## zinc-blende GaP (F-43m), Mo on Ga's site, net spin 1 μB at charge 0 and 0 μB at charge -1
r2SCAN results
remark: such values missed their lab check
ΔE_rel at q = 0, initial geometry q = -1: 0.08 eV
SHR in charge state 0, from the geometry of charge state -1: 2.8
effective phonon energy ħΩ in charge state 0, along the 0/-1 configuration coordinate: 24 meV
ΔE_rel at q = -1, initial geometry q = 0: 0.08 eV
SHR in charge state -1, from the geometry of charge state 0: 2.8
effective phonon energy ħΩ in charge state -1, along the 0/-1 configuration coordinate: 24 meV